First-principles data

OsAs2(010)/Cu2O(111) heterojunction | r²SCAN+rVV10 with HSE06 band edges | Ev(film) - Ev(substrate): 0.170 eV | Ec(film) - Ec(substrate): -0.528 eV
GaAs(111)B/RuGa2(001) heterojunction | r²SCAN+rVV10 with HSE06 band edges | Ev(film) - Ev(substrate): -0.789 eV | Ec(film) - Ec(substrate): -0.0720 eV
I-42d ZnGeP2(110) on Pnma YF3(010) | r²SCAN+rVV10 with HSE06 band edges | Ev(film) - Ev(substrate): 5.47 eV | Ec(film) - Ec(substrate): -2.98 eV
La3TaO7(110)/BeTe(111)A heterojunction, fit 3 | r²SCAN+rVV10 with HSE06 band edges | Ev(film) - Ev(substrate): -2.95 eV | Ec(film) - Ec(substrate): -0.410 eV
t-ZrO2(001)/AgYTe2(001) heterojunction | r²SCAN+rVV10 with HSE06 band edges | Ev(film) - Ev(substrate): -3.98 eV | Ec(film) - Ec(substrate): 0.277 eV
TlSe(100)/Ba2ZnN2(110) heterojunction | r²SCAN+rVV10 with HSE06 band edges | Ev(film) - Ev(substrate): -0.0944 eV | Ec(film) - Ec(substrate): -0.756 eV
Cmcm SnSe(111) on P-3m1 Pr2O3(01-11) | r²SCAN+rVV10 with HSE06 band edges (remark: 4f levels left out) | Ev(film) - Ev(substrate): 2.54 eV | Ec(film) - Ec(substrate): -2.17 eV
InP(100)/CuSbS2(001) heterojunction | r²SCAN+rVV10 with HSE06 band edges | Ev(film) - Ev(substrate): 0.226 eV | Ec(film) - Ec(substrate): -0.0317 eV
La2O2Te(103)/DyNiSb(110) heterojunction | r²SCAN+rVV10 with HSE06 band edges (remark: 4f levels left out) | Ev(film) - Ev(substrate): -0.997 eV | Ec(film) - Ec(substrate): 1.19 eV
CdZnTe2(100) [zincblende (110)]/MgF2(110) heterojunction | r²SCAN+rVV10 with HSE06 band edges | Ev(film) - Ev(substrate): 5.62 eV | Ec(film) - Ec(substrate): -2.48 eV
SrCu2O2(100)/4H SiC(11-20) heterojunction | r²SCAN+rVV10 with HSE06 band edges | Ev(film) - Ev(substrate): -0.831 eV | Ec(film) - Ec(substrate): -0.880 eV
Gd2O3(110)/Ga2Se3(010) heterojunction | r²SCAN+rVV10 with HSE06 band edges (remark: 4f levels left out) | Ev(film) - Ev(substrate): -2.21 eV | Ec(film) - Ec(substrate): 1.13 eV
Sr4P2O(101)/hexagonal CdSe(10-10) heterojunction | r²SCAN+rVV10 with HSE06 band edges | Ev(film) - Ev(substrate): 0.409 eV | Ec(film) - Ec(substrate): 0.857 eV
cubic CsPbBr3(100)/rhombohedral Al2O3(0001) heterojunction | r²SCAN+rVV10 with HSE06 band edges | Ev(film) - Ev(substrate): 2.91 eV | Ec(film) - Ec(substrate): -4.26 eV
RbI(100)/InP(100) heterojunction, fit 2 | r²SCAN+rVV10 with HSE06 band edges | Ev(film) - Ev(substrate): -1.92 eV | Ec(film) - Ec(substrate): 1.30 eV
Cs2TeCl6(100)/SiO2(001) (P41212) heterojunction | r²SCAN+rVV10 with HSE06 band edges | Ev(film) - Ev(substrate): 3.37 eV | Ec(film) - Ec(substrate): -0.999 eV
HgI2(001)/Bi12GeO20(100) heterojunction | r²SCAN+rVV10 with HSE06 band edges | Ev(film) - Ev(substrate): 0.182 eV | Ec(film) - Ec(substrate): -1.42 eV
Li3NbO4(100)/Ge(100) heterojunction, fit 2 | r²SCAN+rVV10 with HSE06 band edges | Ev(film) - Ev(substrate): -4.01 eV | Ec(film) - Ec(substrate): 0.807 eV
LaN(100)/BaO(100) heterojunction | r²SCAN+rVV10 with HSE06 band edges | Ev(film) - Ev(substrate): 1.65 eV | Ec(film) - Ec(substrate): -0.937 eV
BaMg2P2(0001)/BiGaO3(001) heterojunction | r²SCAN+rVV10 with HSE06 band edges | Ev(film) - Ev(substrate): 1.97 eV | Ec(film) - Ec(substrate): 0.784 eV
GaAs(111)B/TeO2(100) heterojunction | r²SCAN+rVV10 with HSE06 band edges | Ev(film) - Ev(substrate): 2.51 eV | Ec(film) - Ec(substrate): -0.306 eV
TlI(010)/hexagonal MoTe2(0001) heterojunction | r²SCAN+rVV10 with HSE06 band edges | Ev(film) - Ev(substrate): -0.199 eV | Ec(film) - Ec(substrate): 0.843 eV
AlAs(110)/SnO2(110) heterojunction, fit 2 | r²SCAN+rVV10 with HSE06 band edges | Ev(film) - Ev(substrate): 2.46 eV | Ec(film) - Ec(substrate): 1.58 eV
Cs2HgO2(101)/GaAs(100) heterojunction, fit 2 | r²SCAN+rVV10 with HSE06 band edges | Ev(film) - Ev(substrate): -1.26 eV | Ec(film) - Ec(substrate): 0.842 eV